ωB97M-V//r2SCAN+rVV10 predicts that the reaction O-[C3H9Si]* + MoO2Cl2 → O-MoO2Cl* + [C3H9Si]Cl at a full inhibitor layer of (dimethylamino)trimethylsilane (bound by SiMe3(NMe2) + H* → SiC3H9* + C2H7N; 2.8 per nm²), less one molecule per cell, on amorphous SiO2 with 4.1 OH per nm² (1.45 nm² cell) (remark: not checked against measurements; one patch of a glass that a learned potential made; the slab has a lower form) has an ETS relative to the separated reactants of 0.82 eV, an energy barrier with respect to the adsorbed state of 1.32 eV, an energy of the adsorbed products relative to the separated reactants of -0.49 eV and a reaction energy between isolated reactants and isolated products of 0.23 eV.

r2SCAN+rVV10 gives the reaction Mo(cht)(CO)3 → C10H7MoO3* + H* (by C-H scission, on the surface's metal atoms; Mo(cht)(CO)3 = tricarbonyl(cycloheptatriene)molybdenum) at a full inhibitor layer of acetic acid (bound by AcOH → C2H3O2* + ½ H2; 5.6 per nm²) on bare TiN(100) (1.78 nm² cell) (remark: not checked against measurements; from a constrained structure, not a true saddle) an ETS relative to the separated reactants of 3.44 eV, an energy barrier with respect to the adsorbed state of 4.08 eV and a ΔETS, inhibited minus uninhibited surface, each at its best site of 4.16 eV.

rev-vdW-DF2//r2SCAN+rVV10 gives the reaction AlMe2(OiPr) → AlC4H10O* + CH3* (AlMe2(OiPr) = isopropoxodimethylaluminium) at a full inhibitor layer of (dimethylamino)trimethylsilane (bound by SiMe3(NMe2) → SiC5H14N* + ½ H2; 2.0 per nm²), less one molecule per cell, on clean (110) facet of W (1.48 nm² surface unit cell) (remark: not checked against measurements; from a constrained structure, not a true saddle) an ETS relative to the separated reactants of -2.45 eV and a ΔETS, inhibited minus uninhibited surface, each at its best site of 0.10 eV.

HSE06-D3(BJ)//r2SCAN+rVV10 predicts that the reaction O-H* + MoO2Cl2 → O-MoO2Cl* + HCl at a full inhibitor layer of pivalic acid (bound by tBuCOOH + OH* → C5H9O2* + H2O; 3.6 per nm²), less one molecule per cell, on non-crystalline Al₂O₃ with 7.2 surface OH groups per square nanometer (1.11 nm² surface unit cell) (remark: not checked against measurements; from a constrained structure, not a true saddle; one patch of a glass that a learned potential made; the slab has a lower form; the true top may be higher) has an ETS relative to the separated reactants of -0.19 eV and an energy barrier with respect to the adsorbed state of 1.00 eV.

optB88-vdW//r2SCAN+rVV10 predicts that the reaction MoO2Cl2 → MoO2Cl* + Cl* at a full inhibitor layer of bis(dimethylamino)dimethylsilane (bound by SiMe2(NMe2)2 → SiC6H17N2* + ½ H2; 1.9 per nm²) on clean (0001) facet of Ru (1.57 nm² surface unit cell) (remark: not checked against measurements; the inhibitors move aside, over an unknown barrier; the top may be a constrained point on the way into the layer) has an ETS relative to the separated reactants of -0.74 eV.

r2SCAN+rVV10 gives the reaction O-H* + WCl5 → O-WCl4* + HCl on amorphous HfO2 with 6.7 OH per nm² (1.19 nm² cell) (remark: this method missed its lab check on barriers; a higher saddle may lie on the way; one patch of a glass that a learned potential made; other bonds change too; the saddle may be that of another motion) an ETS relative to the separated reactants of -2.05 eV.

rev-vdW-DF2//r2SCAN+rVV10 predicts that the reaction Hf(NMe2)4 → Hf(NMe2)3* + NMe2* (Hf(NMe2)4 = tetrakis(dimethylamido)hafnium) at a full inhibitor layer of bis(dimethylamino)dimethylsilane (bound by SiMe2(NMe2)2 + H* → SiC4H12N* + C2H7N; 1.4 per nm²), less one molecule per cell, on OH-covered Cu₂O(100) (5.6 bridging OH per nm²), a model for native Cu oxide (1.43 nm² surface unit cell) (remark: not checked against measurements; from a constrained structure, not a true saddle) has an ETS relative to the separated reactants of -0.58 eV and an energy barrier with respect to the adsorbed state of 0.63 eV.

r2SCAN on r2SCAN+rVV10 geometries gives the reaction Si-H + NH3 → Si-NH2 + H2 of one molecule with one Si-H bond in amorphous hydrogenated silicon carbonitride (a-SiCN:H) containing 21 at.% hydrogen (Si₄₆N₃₂C₂₆H₂₈ model) (at one 1.49 Å bond picked for a low product, with the attacked Si bonded to 1 H, 2 N and 1 C, and the leaving H to 1 Si) (remark: barely checked against measurements; the glass is a bond-switching model; this glass's gap and easiest reactions may be those of defects; probably about 0.2 eV too low, to judge by coupled cluster on molecules) an E(TS) − E(free molecule) − E(empty glass) of 1.21 eV and a ΔE‡ relative to the molecule's lowest minimum beside the bond of 1.36 eV.